- amorphous multicomponent oxide with In, Ga and Zn cations in a mole ratio of 1:2:1, Ga atom (bonded to 4 O; 2.46 Å from the defect) at interstitial H (charge -1; as a hydroxyl; nearest metals Ga at 2.5 Å, In at 2.7 Å, In at 3.0 Å, Ga at 3.1 Å and Zn at 3.1 Å): r2SCAN meta-GGA (remark: not checked against measurements; a learned potential made the glass; it may ionize in a larger cell; metals trap two of the electrons, and in HSE06 such forms are almost never as stable as charge +1; without the cell's charged background, about 0.2 eV higher per unit of positive charge; with the core hole its sign may differ) Ga 1s binding energy shift in the initial-state approximation, relative to the Ga mean in the pristine film 0.27 eV, initial-state Ga 1s core-level binding energy shift relative to the same atom in the defect-free structure 0.53 eV
- amorphous multicomponent oxide with In, Ga and Zn cations in a mole ratio of 3:1:1, Ga atom (bonded to 4 O; 3.05 Å from the defect) at interstitial H (charge -1; as H on metal; nearest metals Zn at 1.6 Å, In at 2.0 Å, In at 2.7 Å, Ga at 3.1 Å and In at 3.4 Å): r2SCAN meta-GGA (remark: not checked against measurements; a learned potential made the glass; usually not the lowest form at this charge; without the cell's charged background, about 0.2 eV higher per unit of positive charge; with the core hole its sign may differ) Ga 1s binding energy shift in the initial-state approximation, relative to the Ga mean in the pristine film 0.21 eV, initial-state Ga 1s core-level binding energy shift relative to the same atom in the defect-free structure 0.03 eV
- amorphous multicomponent oxide with In, Ga and Zn cations in a mole ratio of 1:4:1, Ga atom (bonded to 4 O; 3.91 Å from the defect) at interstitial H (charge +1; as a hydroxyl; nearest metals Ga at 2.5 Å, Ga at 2.6 Å, Ga at 2.6 Å, Ga at 3.1 Å and Ga at 3.2 Å): r2SCAN meta-GGA (remark: not checked against measurements; a learned potential made the glass; without the cell's charged background, about 0.2 eV higher per unit of positive charge; with the core hole its sign may differ) Ga 1s binding energy shift in the initial-state approximation, relative to the Ga mean in the pristine film 0.61 eV, initial-state Ga 1s core-level binding energy shift relative to the same atom in the defect-free structure 0.07 eV
- non-crystalline Ga-Zn oxide of metal composition Ga:Zn = 2:1, Ga atom (bonded to 4 O; 3.70 Å from the defect) at an O vacancy holding one H (charge +1; as H on metal; the missing O was bonded to 2 Ga and 1 Zn; nearest metals Ga at 2.1 Å, Zn at 2.4 Å, Ga at 2.5 Å, Ga at 2.6 Å and Zn at 3.2 Å): r2SCAN meta-GGA (remark: not checked against measurements; a learned potential made the glass; without the cell's charged background, about 0.2 eV higher per unit of positive charge; with the core hole its sign may differ) Ga 1s binding energy shift in the initial-state approximation, relative to the Ga mean in the pristine film -0.08 eV, initial-state Ga 1s core-level binding energy shift relative to the same atom in the defect-free structure 0.10 eV
- amorphous multicomponent oxide with In, Ga and Zn cations in a mole ratio of 2:3:1, Ga atom (bonded to 5 O; to 4 O without the defect; 2.62 Å from the defect) at interstitial H (charge -1; as a hydroxyl; nearest metals In at 2.6 Å, Ga at 2.6 Å, In at 2.7 Å, Ga at 2.8 Å and In at 2.8 Å): r2SCAN meta-GGA (remark: not checked against measurements; a learned potential made the glass; metals trap two of the electrons, and in HSE06 such forms are almost never as stable as charge +1; includes a lasting rearrangement of the glass; without the cell's charged background, about 0.2 eV higher per unit of positive charge; with the core hole its sign may differ) Ga 1s binding energy shift in the initial-state approximation, relative to the Ga mean in the pristine film -0.41 eV, initial-state Ga 1s core-level binding energy shift relative to the same atom in the defect-free structure -0.76 eV
- amorphous multicomponent oxide with In, Ga and Zn cations in a mole ratio of 3:2:1, Ga atom (neighbours O at 1.83, 1.88 and 1.89 Å; H at 1.64 Å; nearest metal In at 3.08 Å; 1.64 Å from the defect) at an O vacancy holding two H (charge +2; as one H on metal and a hydroxyl; the missing O was bonded to 2 In and 2 Ga; nearest metals Ga at 1.7 Å, In at 2.3 Å, In at 2.4 Å, Ga at 2.6 Å and In at 3.5 Å): r2SCAN meta-GGA (remark: not checked against measurements; a learned potential made the glass; without the cell's charged background, about 0.2 eV higher per unit of positive charge; with the core hole its sign may differ) Ga 1s binding energy shift in the initial-state approximation, relative to the Ga mean in the pristine film 0.49 eV, initial-state Ga 1s core-level binding energy shift relative to the same atom in the defect-free structure 0.24 eV
- amorphous In-Ga oxide (In:Ga = 1:5), Ga atom (bonded to 4 O; 3.77 Å from the defect) at an O vacancy (charge 0; the missing O was bonded to 3 Ga; nearest metals Ga at 1.4 Å, Ga at 1.6 Å, Ga at 2.8 Å, Ga at 3.2 Å and Ga at 3.4 Å): r2SCAN meta-GGA (remark: not checked against measurements; a learned potential made the glass; with the core hole its sign may differ) Ga 1s binding energy shift in the initial-state approximation, relative to the Ga mean in the pristine film 0.29 eV, initial-state Ga 1s core-level binding energy shift relative to the same atom in the defect-free structure 0.11 eV
- amorphous multicomponent oxide with In, Ga and Zn cations in a mole ratio of 1:1:2, Ga atom (bonded to 4 O; 3.55 Å from the defect) at an O vacancy (charge 0; the missing O was bonded to 1 Ga and 2 Zn; nearest metals Zn at 1.6 Å, Ga at 1.6 Å, Zn at 2.1 Å, Zn at 3.3 Å and Ga at 3.3 Å): r2SCAN meta-GGA (remark: not checked against measurements; a learned potential made the glass; includes a lasting rearrangement of the glass; with the core hole its sign may differ) Ga 1s binding energy shift in the initial-state approximation, relative to the Ga mean in the pristine film -0.04 eV, initial-state Ga 1s core-level binding energy shift relative to the same atom in the defect-free structure 0.17 eV